Crystal; Symmetry; System; experiment; Theory; Remark; Result
tetragonal Pb1 S1 Sn1 Te1; P4/mmm; -; -; PBE; -; lowest Γ-point phonon frequency excluding acoustic modes (imaginary reported as negative) -128.1 1/cm
cubic C5 Si3; P4̄3m; -; -; GFN1-xTB (tight binding); -; lowest Γ-point phonon frequency excluding acoustic modes (imaginary reported as negative) 356.1 1/cm
trigonal Ca1 O3 Zr1; P3m1; -; Ca1 O3 Zr1 (orthorhombic perovskite, Pnma): refractive index 2.06 (at 589 nm, greatest principal value); LDA; -; "lowest Γ-point phonon frequency excluding acoustic modes (imaginary reported as negative) 172.9 1/cm; average high-frequency dielectric constant 4.671; direction-averaged n(0) 2.161; double refraction (ne − no) -0.067"
rhombohedral Cd2 Ge1 O6 Sn1; R3; -; -; PBE; -; lowest Γ-point phonon frequency excluding acoustic modes (imaginary reported as negative) 78.62 1/cm
trigonal Bi2 Ca1 Mg2; P3̄m1; under uniaxial strain of +1% in the [11̄00] direction; -; r²SCAN; -; lowest Γ-point phonon frequency excluding acoustic modes (imaginary reported as negative) 58.27 1/cm
tetragonal Cl6 Ge1 K2 Sn1; P4/mmm; -; -; PET-MAD-S 1.6 (machine-learned potential); -; lowest Γ-point phonon frequency excluding acoustic modes (imaginary reported as negative) -145.8 1/cm
trigonal Mo1 S2 Se2 W1; P3m1; (0001) in-plane biaxial strain of +1%; -; r2SCAN+rVV10; -; lowest Γ-point phonon frequency excluding acoustic modes (imaginary reported as negative) 15.94 1/cm
monoclinic Ga2S3; Cc; -; Ga2S3 (γ, F-43m): electronic permittivity 5.8 (298 K, infrared reflectivity); r²SCAN; -; "lowest Γ-point phonon frequency excluding acoustic modes (imaginary reported as negative) 73.84 1/cm; average high-frequency dielectric constant 5.464; direction-averaged n(0) 2.337"
tetragonal Nb1 O5 P1; P4/nmm; (001) in-plane biaxial strain of -2%; -; PET-OMat-S (machine-learned potential); -; lowest Γ-point phonon frequency excluding acoustic modes (imaginary reported as negative) -60.14 1/cm
naquite (FeSi); -; -; -; vdW-DF2; -; lowest Γ-point phonon frequency excluding acoustic modes (imaginary reported as negative) 216.0 1/cm
2H-WSe₂; -; under uniaxial strain of -1.2% in the [0001] direction; -; MACE-MPA-0+D3(BJ) (machine-learned potential); -; lowest Γ-point phonon frequency excluding acoustic modes (imaginary reported as negative) 24.04 1/cm
hexagonal-diamond Ge; P63/mmc; +2.4% shear strain between [11-20] and [0001]; -; r²SCAN; -; lowest Γ-point phonon frequency excluding acoustic modes (imaginary reported as negative) 54.36 1/cm
cubic Cd1 Hg3 Se4; P4̄3m; (001) in-plane biaxial strain of -0.5%; -; Stillinger-Weber (force field); -; lowest Γ-point phonon frequency excluding acoustic modes (imaginary reported as negative) 66.10 1/cm
trigonal Cl6 Cs2 Cu1 Sc1; P3̄m1; in the unit cell of Cs₂CuAlCl₆; -; PET-OMAD-S (machine-learned potential); -; lowest Γ-point phonon frequency excluding acoustic modes (imaginary reported as negative) -29.50 1/cm
rhombohedral Ba6 Bi1 Na2 O12 Ta1; R3̄; -; -; MACE-MPA-0+D3(BJ) (machine-learned potential); -; lowest Γ-point phonon frequency excluding acoustic modes (imaginary reported as negative) 74.08 1/cm
Au2ClI; P3m1; -; -; PBEsol; doubtful; lowest Γ-point phonon frequency excluding acoustic modes (imaginary reported as negative) -57.82 1/cm
monoclinic C5 Hf6; C2/m; -; -; SevenNet-0 (machine-learned potential); -; lowest Γ-point phonon frequency excluding acoustic modes (imaginary reported as negative) 119.7 1/cm
GeSi3; P-4m2; +2% biaxial strain in the (100) plane; -; PBE; -; lowest Γ-point phonon frequency excluding acoustic modes (imaginary reported as negative) 128.0 1/cm
Hf4VCr2N7; C2/m; -; -; MACE-MPA-0 (machine-learned potential); -; lowest Γ-point phonon frequency excluding acoustic modes (imaginary reported as negative) 100.1 1/cm
trigonal Cu1 S2 Zn1; P3m1; (0001) in-plane biaxial strain of +1%; -; PET-MAD-S 1.6 (machine-learned potential); -; lowest Γ-point phonon frequency excluding acoustic modes (imaginary reported as negative) 71.08 1/cm
monoclinic Hf1 O7 Sc2 Si1; Cm; -; -; MACE-MPA-0+D3(BJ) (machine-learned potential); -; lowest Γ-point phonon frequency excluding acoustic modes (imaginary reported as negative) 87.18 1/cm
L10 PdZn; P4/mmm; under uniaxial strain of +2% in the [100] direction; -; MACE-MPA-0 (machine-learned potential); -; lowest Γ-point phonon frequency excluding acoustic modes (imaginary reported as negative) 151.4 1/cm
tetragonal Co3 Ru2 Si10; I4/mmm; -; -; PET-OMat-S (machine-learned potential); -; lowest Γ-point phonon frequency excluding acoustic modes (imaginary reported as negative) 82.85 1/cm
SrSnO3; Imma; -; -; revPBE+D3; -; lowest Γ-point phonon frequency excluding acoustic modes (imaginary reported as negative) 65.29 1/cm